According to r2SCAN, W on Ir's site in amorphous Ir45Ta55 (mean over sites) (remark: this method missed its lab check; a learned potential made the glass; only 2 sites gave a value; sites were chosen for an easy hop of the host's atom) has an activation energy of the vacancy hop relative to Ir's own (barrier difference less binding) of 0.04 eV.